{"formula": "uncovered amorphous HfO2 surface", "case": "top Hf atom (originally bonded to 5 O) carrying 3 hfac (the surface has 3 H on its O atoms), cell area 1.19 nm²", "xc": "r²SCAN+rVV10", "remark": "crowded by its periodic images; one patch of a glass that a learned potential made", "Bader charge on Hf [e]": 2.78, "Σq_Bader over the ligands [e]": -2.35, "outward atomic displacement of Hf [Å]": 2.47, "shortest Hf–surface bond length [Å]": 2.04, "number of bonds still linking the Hf atom to the surface": 2}